{"compound": "low-cristobalite SiO₂ (101) facet terminated by single silanols at 4.9/nm²", "system": "surface O atom (bonded to Si, and to W of the adsorbate; 0.4 Å below the adsorbate-free surface's top heavy atom) beside the adsorbed product of the step O-W(NtBu)2(NMe2)* + O3 → O-W(NtBu)2(NMeCH2-OOOH)* (earlier: W(NtBu)2(NMe2)2 binds at O-H and loses NMe2 as HNMe2), surface concentration Γ = 0.61 nm⁻²", "method": "r2SCAN ΔSCF on r2SCAN+rVV10 geometries", "remark": "its lab check passed, but had no case like this; the product may have lower forms", "core-level O 1s binding energy (from the vacuum level of the adsorbate-free surface, calibrated to one measured line) [eV]": 537.12, "core-level O 1s binding-energy shift (relative to the substrate's own line) [eV]": -0.85, "initial-state part of the O 1s shift (relative to the substrate's own line) [eV]": 0.07, "final-state (screening) part of the O 1s shift (relative to the substrate's own line) [eV]": -0.92}
{"compound": "iridium monosilicide", "space_group": "Pnma, orthorhombic", "system": "vacancy-assisted nickel migration, Si-site species + V_Si pair, cell setting with b < a < c", "method": "DFT-r2SCAN", "Bader charge of Ni (at the transition state) [e]": 0.09, "magnetic moment of Ni (at the transition state) [μB]": 0.54, "relaxation volume (at the transition state) [Å³]": -2.2, "shortest Ni-Si distance (at the transition state) [Å]": 2.21, "shortest Ni-Ir distance (at the transition state) [Å]": 2.50}
{"compound": "bare anatase TiO2(101)", "system": "surface O atom (bonded to 2 Ti, and to O of the adsorbate; 0.1 Å above the adsorbate-free surface's top heavy atom) beside adsorbed atomic O, coverage 0.86 per nm²", "method": "r2SCAN+rVV10", "shortest bond length O-Ti [Å]": 2.01, "longest bond length O-Ti [Å]": 2.02, "bond length O-O (to the adsorbate) [Å]": 1.44}
{"compound": "uncoated RuAl(110) substrate", "system": "ordered monolayer of the carboxylic acid C13H10O2 (R-COOH → RCOO* + ½ H2, R = biphenyl-4-yl), surface density 3.19 molecules per nm², 2 in each cell", "method": "rev-vdW-DF2", "remark": "this kind of calculation missed its lab check; r2SCAN+rVV10's magnetism here may be an artefact; such tilts were far too large", "mean tilt of the tails from the surface normal [degrees]": 46}
{"compound": "A-lanthanum(III) oxide", "system": "interstitial hydrogen atom next to lanthanum-site germanium, charge +1, spin 1/2, about Cs symmetry, nucleus: Ge with 4 O at 1.86 to 1.93 Å, part of the defect and with the most spin", "method": "DFT-HSE06", "remark": "this charge is never the stable one", "quadrupole coupling eQVzz/h of ⁷³Ge [MHz]": 28.1, "field-gradient asymmetry η": 0.53, "net spin on the atom (in its Voronoi cell) [electrons]": 0.344, "net s spin on the atom (in its PAW sphere) [electrons]": 0.161, "net p spin on the atom (in its PAW sphere) [electrons]": 0.081, "net d spin on the atom (in its PAW sphere) [electrons]": 0.011}
{"compound": "bare Ge(100), with buckled dimers (p(2×2))", "system": "reaction SiH2Cl2 → SiH2Cl* + Cl* (dissociative adsorption), 1.28 nm² cell", "method": "r2SCAN+rVV10", "remark": "this method missed its lab check on barriers; a barrierless path may exist", "activation barrier (from the adsorbed state) [eV]": 0.24, "transition-state energy (relative to the separated reactants) [eV]": -0.21, "reverse barrier [eV]": 1.18, "overall barrier (largest rise from any state to a later one) [eV]": 0.24}
{"compound": "a-In–Ga–Zn–O with cation ratio In:Ga:Zn = 1:1:2", "system": "O atom (bonded to 1 In, 1 Ga and 2 Zn; 3.09 Å from the defect) at interstitial H (charge +1; as a hydroxyl; nearest metals Ga at 2.4 Å, Zn at 2.5 Å, Ga at 2.7 Å, Zn at 2.8 Å and In at 2.9 Å)", "method": "LAK on r2SCAN geometries", "remark": "such values missed their lab check; a learned potential made the glass", "quadrupole coupling C_Q of ¹⁷O [MHz]": 2.88}
{"compound": "hafnium disilicide", "space_group": "Cmcm, orthorhombic", "system": "suspended (010)-oriented film, 2.43 nm in thickness,, 16 atomic layers, Si termination top and bottom, bulk-truncated d12(Si–Hf) = 2.10 Å", "method": "DFT-r2SCAN", "remark": "this method missed its lab check on elements' work functions", "work function [eV]": 5.33}
{"compound": "HfZrO4", "space_group": "Pc", "system": "Al on Hf's site next to Ti on Hf's site, an ordered alloy, in its lowest form at each charge", "method": "DFT-HSE06", "remark": "the pair may not be bound; the supercell may bias an open shell's anisotropy; not checked against measurements", "slope of the formation energy with tensile biaxial strain in the (001) plane (charge -3, Fermi level at the valence band top) [meV/%]": -54, "slope of the formation energy with tensile strain under uniaxial stress along [100] (charge -3, Fermi level at the valence band top) [meV/%]": 10}
{"compound": "amorphous In-Ga-Zn oxide (In:Ga:Zn = 1:4:1)", "system": "O atom (bonded to 1 In and 2 Ga; 2.78 Å from the defect) at an O vacancy with one H 3.1 Å away (charge -1; as H on metal; the missing O was bonded to 3 Ga; the metals nearest to the vacant site are Ga at 1.6 Å, Ga at 2.3 Å, Ga at 2.6 Å, Ga at 3.0 Å and Zn at 3.2 Å)", "method": "HSE06 on r2SCAN geometries", "remark": "such values missed their lab check; a learned potential made the glass; it may ionize in a larger cell; metals trap two of the electrons, and in HSE06 such forms are almost never as stable as charge +1; includes a lasting rearrangement of the glass", "quadrupole coupling C_Q of ¹⁷O [MHz]": 5.82}
{"compound": "hexagonal germanium oxide", "system": "germanium vacancy next to oxygen-site fluorine, charge 0, spin 1/2, about C1 symmetry, nucleus: O with 1 O at 1.45 Å and 1 Ge at 1.81 Å, part of the defect, 2.86 Å from the atom with the most spin", "method": "DFT-HSE06", "net p spin on the atom (in its PAW sphere) [electrons]": 0.012}
{"compound": "cubic diamond (carbon)", "system": "substitutional molybdenum atom, 1×10²⁰ cm⁻³ defects in the +2 charge state, Mo displaced from the lattice site on relaxation, without phonon–carrier scattering", "method": "PBEsol (partly with r2SCAN force constants) + T-matrix and Boltzmann transport", "remark": "the same calculation in r2SCAN missed its lab check on dopants that give free carriers; from a small supercell, whose images affect the defect strongly", "mean phonon-defect scattering rate (4 THz) [ns⁻¹]": 4.9, "mean phonon-defect scattering rate (6 THz) [ns⁻¹]": 110, "mean phonon-defect scattering rate (8 THz) [ns⁻¹]": 680, "mean phonon-defect scattering rate (12 THz) [ns⁻¹]": 110, "mean phonon-defect scattering rate (16 THz) [ns⁻¹]": 190, "mean phonon-defect scattering rate (24 THz) [ns⁻¹]": 180}
{"compound": "F-terminated bixbyite In₂O₃(111) (3.4 F nm⁻²)", "system": "ligand transfer F* + Sn(acac)2 → acac* + SnF(acac), which hands acac to a top In atom (originally bonded to 3 O and 3 F), 1.78 nm² slab cell", "method": "rev-vdW-DF2//r2SCAN+rVV10", "remark": "not checked against measurements; the reagent may bind far more strongly at the surface's O", "adsorption energy before reaction (negative if bound) [eV]": -1.09}
{"compound": "reaction SiHC(CH3)(NCH3)2* → Me-amd* + SiH* on Ni/Si-terminated NiSi(010) (axes b < a < c)", "system": "Me-amd: N,N'-dimethylacetamidinate", "method": "rev-vdW-DF2", "remark": "not checked against measurements", "reaction energy (each species adsorbed separately) [eV]": -1.00}
{"compound": "SiH₃N(CH₃)₂(ads) → N(CH₃)₂(ads) + SiH₃(ads) on Mo₃Si(110) (Si termination, I precoverage 5.9 nm⁻²)", "system": "slab cell with a surface area of 1.35 nm²", "method": "r2SCAN+rVV10//rev-vdW-DF2", "remark": "the same calculation in rev-vdW-DF2 missed its lab check on clean surfaces' barriers; the layer rearranges into a higher form than its reference, and a lower one may exist; it binds differently on the clean surface", "energy of the transition state less that on the clean surface, both relative to the gas [eV]": 2.80}
{"compound": "Pt single atom on free-standing 1H-phase MoS₂ monolayer with one Re dopant occupying one Mo site", "method": "RPBE on r2SCAN+rVV10 geometries", "remark": "not checked against measurements; the top is a crossing of two electronic states; a lower state that displaces an atom of the sheet isn't counted", "barrier to pass through the sheet from its deepest site [eV]": 4.31}
{"compound": "bare Ir(111)", "system": "ordered monolayer of the carboxylic acid C12H24O2 (R-COOH → RCOO* + ½ H2, R = undecyl), 4.49 molecules per nm², 2 per cell", "method": "rev-vdW-DF2", "remark": "not checked against measurements; a thicker slab probably binds a little more strongly", "reaction energy per molecule (from the uncoated surface and the gas, negative if favourable) [eV]": -1.68, "reaction energy per area (from the uncoated surface and the gas, negative if favourable) [eV/nm²]": -7.5}
{"compound": "dissociation step *Ru(CH₂CHCHCH₂)(CO)₃ → *Ru(CO)₃ + *CH₂CHCHCH₂ on O/Ru(0001) with 10.1 O atoms per nm² already on the surface", "system": "slab cell with a surface area of 1.59 nm²", "method": "harmonic transition-state theory on rev-vdW-DF2", "remark": "this method missed its lab check on clean surfaces' barriers; a ligand is bound by another atom than usual; the barrier may be too high, as the path starts above the reactants' lowest state; only an estimate, as no saddle converged; may be too fast, as any rise to the separated fragments isn't counted", "log10 of the forward rate constant in s⁻¹ (200 °C)": 7.9, "log10 of the forward rate constant in s⁻¹ (300 °C)": 9.4, "log10 of the forward rate constant in s⁻¹ (400 °C)": 10.5}
{"compound": "aluminum nitride", "system": "nitrogen-site sulfur next to aluminum-site lithium, charge +2, spin 3/2, about C3v symmetry, nucleus: N with 3 Al at 1.90 to 1.94 Å and 1 Li at 2.05 Å, with the most spin, mean of 3 alike", "method": "DD-PBE0 on HSE06 geometries", "remark": "the ground state is unsure", "isotropic ¹⁴N hyperfine coupling a [MHz]": 7.20, "axial ¹⁴N hyperfine coupling b (A∥ = a + 2b) [MHz]": 11.9, "quadrupole coupling eQVzz/h of ¹⁴N [MHz]": 5.44, "net spin on the atom (in its Voronoi cell) [electrons]": 0.753}
{"compound": "a single Mo adatom at an A step (with a square microfacet) of fcc Co(111)", "method": "RPBE", "remark": "the same calculation in r2SCAN+rVV10 missed its lab check on metal adatoms; the adatom is metastable, as it's lower once it enters or rearranges the surface; functionals disagree on its spin", "adsorption energy at the step's foot, from the free atom (negative if bound) [eV]": -4.196}
{"compound": "YAl₃N₄", "space_group": "Cm, monoclinic", "system": "aluminum-site lead, ordered alloy, Wyckoff position 2a, coordinated by 4 N at an average distance of 1.96 Å, chemical potentials referenced to the elemental phases", "method": "DFT-HSE06", "remark": "not checked against measurements", "formation energy with Fermi level in mid gap [eV]": 4.77, "most stable charge with Fermi level in mid gap [e]": 1, "formation energy with Fermi level at valence band top (charge +1) [eV]": 2.91, "formation energy with Fermi level at valence band top (charge -1) [eV]": 6.95, "formation energy with Fermi level at valence band top (charge -2) [eV]": 10.59, "formation energy with Fermi level at valence band top (charge -3) [eV]": 14.24}
{"compound": "bare tetragonal SrTiO3(001), TiO2-ended", "system": "ordered monolayer of C6H6O (R-OH → RO* + H*, R = phenyl, H* on a surface anion), surface density 4.95 molecules per nm², 3 in each cell", "method": "r2SCAN+rVV10 on rev-vdW-DF2 geometries", "remark": "not checked against measurements", "reaction energy per molecule (from the uncoated surface and the gas, negative if favourable) [eV]": -1.82}
{"compound": "HfC", "space_group": "Fm-3m", "system": "Ir migration by the vacancy mechanism, on Hf's site, paired with a vacancy of Hf, rich limits set by the pure elements or spontaneous vacancies, ignoring other compounds", "method": "PBEsol on r2SCAN geometries", "remark": "the same calculation in r2SCAN missed its lab check; diffusion in real samples may be far faster", "activation energy of diffusion with equilibrium vacancies (Hf-rich) [eV]": 12.40, "activation energy of diffusion with equilibrium vacancies (C-rich) [eV]": 11.19}
{"compound": "a 3-atom Zn cluster on β-Si3N4(10-10) with 4.5 NH2 and 4.5 NH per nm²", "system": "unreacted with the surface", "method": "r2SCAN+rVV10", "remark": "this method missed its lab check; may include a change of the surface itself", "energy of the heaped or upright form less the flat-lying form [eV]": 0.28}